Simulation summary

[ωB97M-V//r²SCAN+rVV10] AlMe2(OiPr) adsorbed on 4H-SiC(0001), with one OH on each top Si atom, coverage 1.02 per nm², intact (remark: not checked against measurements; an idealized termination; counts from the monomer, though the vapour can be largely dimers): adsorption energy (negative if bound) = -1.40 eV
[rev-vdW-DF2] an adlayer of N(CH3)2 on Si-terminated NbSi2(10-12), 1.53 nm² cell (remark: the surface itself rearranges; a forced packing, past saturation): work function (6.5 per nm²) = 2.85 eV, mean Bader charge per adsorbate (6.5 per nm²) = -0.79 e, work function (7.2 per nm²) = 2.91 eV, mean Bader charge per adsorbate (7.2 per nm²) = -0.77 e
[RPBE//r²SCAN+rVV10] bare W(110), H2 adsorbed on a full inhibitor layer of pyridine (bound by pyridine → C5H4N* + ½ H2; 4.7 per nm²), 1.48 nm² cell (remark: r2SCAN+rVV10 missed its lab check on layers' densities and losses): molecular adsorption energy (negative if bound) = 0.09 eV
[ωB97M-V//ωB97X-D3(BJ)] gaseous TaF4(AsH3), name: (arsine)tetrafluorotantalum (remark: not checked against measurements): adiabatic electron affinity (the anion is in loosely held pieces) = 1.84 eV
[rev-vdW-DF2] Ir(acac)(CO)2 adsorbed on Ir(211), acac: acetylacetonate (remark: this method missed its lab check on binding energies): harmonic free energy of adsorption at 10 Pa (200 °C) = -2.98 eV, harmonic free energy of adsorption at 10 Pa (300 °C) = -2.69 eV, harmonic free energy of adsorption at 10 Pa (400 °C) = -2.40 eV
[HSE06 on r²SCAN geometries] a-In–Ga–Zn–O with cation ratio In:Ga:Zn = 4:2:3, In atom (bonded to 5 O; 3.60 Å from the defect) at interstitial H (charge +1; as a hydroxyl; nearest metals Zn at 2.2 Å, Zn at 2.6 Å, In at 2.6 Å, In at 2.7 Å and In at 2.8 Å) (remark: such values missed their lab check, which had only other elements; a learned potential made the glass): quadrupole coupling C_Q of ¹¹⁵In = -167 MHz
[PBEsol on r²SCAN geometries] Cu atom dissolved interstitially in amorphous HfSiO4, mean over the most stable site of each cell (remark: not checked against measurements; a learned potential made the glass; a charge between them is left out, as it didn't stay on the guest): transition level above valence band (+1/-1) = 3.22 eV
[scalar-relativistic CCSD(T)] isolated Ne⁰–Cl⁰ atom pair, lowest-energy state found, separate α and β spatial orbitals (remark: unlike r2SCAN's): net number of unpaired spins (0.15 Å apart) = 1, net number of unpaired spins (0.2 Å apart) = 1
[r²SCAN-D4//ωB97X-D3(BJ)] the reactant complex of the gas-phase reaction Hf(CH3O)(MeCp)2(CH3) + cyclo[OSiH2OSiH2] → Hf(OSiH2OSiH2OCH3)(MeCp)2(CH3), singlet; second reactant: a molecular model of a siloxane ring of two Si; surface modeled: silica (remark: not checked against measurements): enthalpy at 298 K relative to the separated reactants = -33.9 kJ/mol
[RPBE//rev-vdW-DF2] splitting of chemisorbed CH3CH2CH3 into adsorbed CH3CH2CH2 and a hydrogen adatom on Si-terminated MoSi2(112) with the tetragonal structure (remark: the reactant is unbound in this method, so this means little): activation barrier from the adsorbed reactant = 1.62 eV
[RPBE ΔSCF on r²SCAN+rVV10 geometries] clean NiSi(010) surface (indexed in Pnma with b as the shortest axis), C atom (bonded to 2 H, N and C; one of 2 alike) of intact adsorbed HNEt2, at a coverage of 0.89/nm² (remark: not checked against measurements; the thin slab distorts; the surface is metastable, as it has a lower form): core-level C 1s binding-energy shift (relative to C bonded to 2 H, N and C in gaseous HNEt2, after adding the adsorbate-free surface's work function) = -0.37 eV
[r²SCAN with HSE06 band edges] alpha-quartz silicon(IV) oxide in P3221, S on the O site, under the most favourable growth conditions for the dopant, Δμ_S = -1.14 eV and Δμ_O = -4.53 eV relative to the elemental phases (remark: an unsure finite-size correction; not checked against measurements): formation energy with Fermi level at valence band top (charge +2) = -0.50 eV